DFT results

Within rev-vdW-DF2, SiHF2* on Co/Si-terminated CoSi(100) is found to have a shortest bond from adsorbate Si to surface Co of 2.22 Å, a shortest bond from adsorbate Si to surface Si of 2.73 Å, a shortest bond from adsorbate H to surface Co of 1.57 Å, a F-Si bond length within the adsorbate of 1.62 Å and a Si-H bond length within the adsorbate of 1.75 Å.

SiH2(NMe2)2 adsorbed on bare Co(0001) (molecularly adsorbed at 1.19 per nm²) was studied in rev-vdW-DF2 (remark: at best metastable, as a reacted form is lower in r2SCAN+rVV10), where its shortest bond from adsorbate Si to surface Co equals 2.22 Å.

the SiCl2/CoSi2(111) adsorption system, bare substrate with Si-Co-Si trilayer termination (molecularly adsorbed at 0.91 per nm²) was studied in rev-vdW-DF2, where its shortest bond from adsorbate Si to surface Co equals 2.20 Å.